Computed values

AlGa2Fe5 (I4/mmm, No. 139) by r²SCAN => largest atomic moment 2.74 μB, magnetisation 1.41 T, size of the spin polarisation at Fermi level 39 %, lead of parallel spins over the best other order 23 meV per magnetic atom